- Pr4NS3Cl3 [P63mc]: r2SCAN (remark: signs depend on the cell's orientation) SHG coefficient d33 14.4 pm/V, SHG coefficient d31 -2.65 pm/V